AM05 predicts that ZnLiAsO4 in I-4, No. 82 has a lowest optical phonon at the zone centre (negative if imaginary) of 154.6 cm⁻¹. r2SCAN predicts that InGaAlSb3 in Cc has a lowest optical phonon at the zone centre (negative if imaginary) of 41.91 cm⁻¹. r2SCAN gives Cd2SiS4 in I-42m, No. 121 (in the Hg2SiS4 lattice) a lowest optical phonon at the zone centre (negative if imaginary) of 63.69 cm⁻¹, a mean electronic relative permittivity of 4.846, a long-wavelength refractive index (mean over directions) of 2.201 and a birefringence (extraordinary less ordinary index) of 0.010. MACE-MPA-0 (machine-learned potential) predicts that GaFe7 in I4/mmm, No. 139 (biaxially strained by +3% in the (110) plane) has a lowest optical phonon at the zone centre (negative if imaginary) of 140.4 cm⁻¹. LDA predicts that In4Ga2P3As3 in P3m1 has a lowest optical phonon at the zone centre (negative if imaginary) of 31.90 cm⁻¹. PBEsol gives full-Heusler SnNi2Ti a lowest optical phonon at the zone centre (negative if imaginary) of 114.1 cm⁻¹. MACE-MPA-0 (machine-learned potential) gives ordered Cs1.5Rb0.5AuAs in Pm, No. 6 (remark: doubtful: it relaxed to a cell whose proportions differ from the given one's by over 8%) a lowest optical phonon at the zone centre (negative if imaginary) of 17.99 cm⁻¹. GFN1-xTB (tight binding) predicts that ordered Sn0.25Si0.75 in Pmmn, No. 59 (biaxially strained by -0.75% in the (010) plane) has a lowest optical phonon at the zone centre (negative if imaginary) of 56.80 cm⁻¹. r2SCAN gives ordered Cd0.4Zn0.6S0.2Te0.8 in R3m, No. 160 a lowest optical phonon at the zone centre (negative if imaginary) of 24.12 cm⁻¹. PBEsol predicts that lead sulfide in P2_1/m, No. 11 has a lowest optical phonon at the zone centre (negative if imaginary) of 33.38 cm⁻¹. GFN1-xTB (tight binding) predicts that BeCu2Br4 in I-42m has a lowest optical phonon at the zone centre (negative if imaginary) of 54.59 cm⁻¹. PBEsol gives Ca2SrTeO6 in R-3, No. 148 a lowest optical phonon at the zone centre (negative if imaginary) of 141.6 cm⁻¹, a mean electronic relative permittivity of 3.620, a long-wavelength refractive index (mean over directions) of 1.903 and a birefringence (extraordinary less ordinary index) of 0.004.